Computed values

Within DD-r2SCAN, B on Ge's site next to S on Ge's site in diamond-cubic Ge in Fd-3m (in its lowest form at each charge) is found to have a lowest principal value of the elastic dipole (positive if it expands the crystal) (charge 0) of -11.8 eV, a middle principal value of the elastic dipole (positive if it expands the crystal) (charge 0) of -11.4 eV and a highest principal value of the elastic dipole (positive if it expands the crystal) (charge 0) of -1.6 eV.
The Bi$_{Si}$ defect in sinoite (disilicon dinitride oxide) (lowest-energy configuration for each charge state) was studied in hybrid DFT (HSE06) (remark: the supercell may bias an open shell's anisotropy; not checked against measurements), where its lowest principal value of the elastic dipole (positive if it expands the crystal) (charge 0) equals 7.1 eV, its middle principal value of the elastic dipole (positive if it expands the crystal) (charge 0) equals 10.3 eV and its highest principal value of the elastic dipole (positive if it expands the crystal) (charge 0) equals 21.7 eV.
S on O's site next to interstitial F in monoclinic HfO2 in P21/c (in its lowest form at each charge) was studied in DD-r2SCAN (remark: not checked against measurements), where its lowest principal value of the elastic dipole (positive if it expands the crystal) (charge -1, Fermi level at the valence band top) equals 5.7 eV, its middle principal value of the elastic dipole (positive if it expands the crystal) (charge -1, Fermi level at the valence band top) equals 13.8 eV and its highest principal value of the elastic dipole (positive if it expands the crystal) (charge -1, Fermi level at the valence band top) equals 22.8 eV.
The Hf$_{La}$–Hf$_{La}$ pair in hexagonal lanthanum sesquioxide (lowest-energy configuration for each charge state) was studied in DD-r2SCAN (remark: depends on the cell's size; not checked against measurements), where its lowest principal value of the elastic dipole (positive if it expands the crystal) (charge +2, Fermi level at the valence band top) equals -16.4 eV, its middle principal value of the elastic dipole (positive if it expands the crystal) (charge +2, Fermi level at the valence band top) equals -14.3 eV and its highest principal value of the elastic dipole (positive if it expands the crystal) (charge +2, Fermi level at the valence band top) equals 1.4 eV.
Ga on In's site next to Mo on In's site in bixbyite In2O3 in Ia-3 (in its lowest form at each charge) was studied in hybrid DFT (HSE06) (remark: the supercell may bias an open shell's anisotropy; not checked against measurements), where its lowest principal value of the elastic dipole (positive if it expands the crystal) (charge +1, Fermi level at the valence band top) equals -14.6 eV, its middle principal value of the elastic dipole (positive if it expands the crystal) (charge +1, Fermi level at the valence band top) equals -12.6 eV and its highest principal value of the elastic dipole (positive if it expands the crystal) (charge +1, Fermi level at the valence band top) equals -11.6 eV.
Within HSEsol, Li on Ga's site next to Sn on Ga's site in beta-Ga2O3 in C2/m (in its lowest form at each charge) (remark: the supercell may bias an open shell's anisotropy; not checked against measurements) is found to have a lowest principal value of the elastic dipole (positive if it expands the crystal) (charge +1, Fermi level at the valence band top) of 5.1 eV, a middle principal value of the elastic dipole (positive if it expands the crystal) (charge +1, Fermi level at the valence band top) of 9.8 eV and a highest principal value of the elastic dipole (positive if it expands the crystal) (charge +1, Fermi level at the valence band top) of 13.6 eV.
Ga on Si's site next to Ga on Si's site in α-quartz SiO2 in P3221 (in its lowest form at each charge) was studied in hybrid DFT (HSE06) (remark: the pair may not be bound; not checked against measurements), where its lowest principal value of the elastic dipole (positive if it expands the crystal) (charge -2, Fermi level at the valence band top) equals 1.1 eV, its middle principal value of the elastic dipole (positive if it expands the crystal) (charge -2, Fermi level at the valence band top) equals 2.7 eV and its highest principal value of the elastic dipole (positive if it expands the crystal) (charge -2, Fermi level at the valence band top) equals 5.8 eV.
Al-site vanadium in alpha-aluminum(III) oxide (lowest-energy configuration for each charge state) was studied in hybrid DFT (HSE06) (remark: the supercell may bias an open shell's anisotropy; not checked against measurements), where its lowest principal value of the elastic dipole (positive if it expands the crystal) (charge -1, Fermi level at the valence band top) equals 5.4 eV, its middle principal value of the elastic dipole (positive if it expands the crystal) (charge -1, Fermi level at the valence band top) equals 15.1 eV and its highest principal value of the elastic dipole (positive if it expands the crystal) (charge -1, Fermi level at the valence band top) equals 15.1 eV.
Within hybrid DFT (HSE06), the Nb$_{Zr}$–Ge$_{Zr}$ pair in monoclinic zirconium(IV) oxide in No. 14 (lowest-energy configuration for each charge state) (remark: the supercell may bias an open shell's anisotropy; not checked against measurements) is found to have a lowest principal value of the elastic dipole (positive if it expands the crystal) (charge -2, Fermi level at the valence band top) of 3.5 eV, a middle principal value of the elastic dipole (positive if it expands the crystal) (charge -2, Fermi level at the valence band top) of 4.9 eV and a highest principal value of the elastic dipole (positive if it expands the crystal) (charge -2, Fermi level at the valence band top) of 14.7 eV.
Nb on Zr's site next to a vacancy of Zr in rock-salt ZrN in Fm-3m (in the lowest form on its migration path) was studied in DFT (r2SCAN) (remark: a rival form or path lies close; not checked against measurements), where its lowest principal value of the elastic dipole (positive if it expands the crystal) equals -9.8 eV, its middle principal value of the elastic dipole (positive if it expands the crystal) equals -9.2 eV and its highest principal value of the elastic dipole (positive if it expands the crystal) equals -9.2 eV.
The Hf$_{i}$ defect in boron nitride (BN) in No. 216 (ground-state configuration along the migration path) was studied in hybrid DFT (HSE06) (remark: not checked against measurements), where its lowest principal value of the elastic dipole (positive if it expands the crystal) (charge +2, Fermi level at the valence band top) equals 50.7 eV, its middle principal value of the elastic dipole (positive if it expands the crystal) (charge +2, Fermi level at the valence band top) equals 61.2 eV and its highest principal value of the elastic dipole (positive if it expands the crystal) (charge +2, Fermi level at the valence band top) equals 89.7 eV.
Within DD-r2SCAN, Se on Si's site next to Zn on Si's site in diamond cubic Si in Fd-3m (in its lowest form at each charge) is found to have a lowest principal value of the elastic dipole (positive if it expands the crystal) (charge +1, Fermi level at the valence band top) of -0.4 eV, a middle principal value of the elastic dipole (positive if it expands the crystal) (charge +1, Fermi level at the valence band top) of 6.2 eV and a highest principal value of the elastic dipole (positive if it expands the crystal) (charge +1, Fermi level at the valence band top) of 6.7 eV.